Mg2Cu3Zn (P63/mmc, #194)
functional: r2SCAN
ΔE_f: -0.17 eV atom⁻¹

C8H10BN (P21, #4)
functional: r2SCAN+D4
cell volume per atom: 9.6 Å3/atom

Cs2Rb8Cr11Te16 (Cm, #8), temperature: 300
functional: Boltzmann equation in r2SCAN
remark: without scattering by spins
average κ_L at 300 K (BTE, r2SCAN): 0.27 W/m·K
smallest principal value of the lattice thermal conductivity tensor at 300 K from the Boltzmann transport equation with r²SCAN: 0.17 W/m·K
anisotropy factor κ_lat(max)/κ_lat(min) at T = 300 K from the BTE with the r2SCAN meta-GGA: 2.06

Ta3SeS8 (P21/m, #11)
functional: r2SCAN
ρλ figure of merit: 19.6 10⁻¹⁶ Ω m²
minimum ρλ over the transport axes: 9.6 10⁻¹⁶ Ω m²
resistivity–mean free path product along the least favorable axis: 177.7 10⁻¹⁶ Ω m²
majority-minus-minority spin polarisation of the current: 0.00 %

BePtO3 (R-3c, #167)
functional: r2SCAN
cell volume per atom: 9.3 Å3/atom

Cd2ZnO3 (Imm2), (101) surface
functional: r2SCAN
E_surf: 1.17 J m⁻²

Ca2BAsN4 (I-4)
functional: r2SCAN
theoretical energy gap: 3.77 eV

RhIrS3 (Pca21, #29), temperature: 600, bands: hse06, carriers: electrons, doping: 19
functional: AMSET without the carriers' screening of phonons (r2SCAN's bands fitted to HSE06's, with spin-orbit coupling)
thermoelectric power from AMSET for 10¹⁹ electrons/cm³ at 600 K: -403 uV/K
n-type PF_max at 600 K calculated with AMSET: 22.4 μW/(cm K²)
peak n-type thermoelectric power factor S²σ at 600 K along the most favorable axis, from AMSET: 43.7 μW/(cm K²)
best-to-worst-axis S²σ ratio at 600 K from AMSET, at the electron concentration that maximizes the best-axis S²σ: 15.1
maximum figure of merit zT under electron doping at 600 K using an assumed lattice thermal conductivity: 0.72

Y4Si3H4Br4F10 (P-1)
functional: r2SCAN with independent particles and HSE06's gap, at long wavelengths
independent-particle birefringence Δn in the long-wavelength limit: 0.241
n(0) (IPA): 1.80

Ca6Pd3RhO12 (P-1, #2)
functional: r2SCAN
cell volume per atom: 12.6 Å3/atom

K2BaHgSb2 (Pmc21)
functional: r2SCAN+rVV10
G-modulus: 12 GPa
Young's modulus of elasticity: 32 GPa

ordered CdSn0.25Ge0.5Si0.25As2 (P-4, #81)
functional: r2SCAN+rVV10
G-modulus: 30 GPa
Young's modulus of elasticity: 77 GPa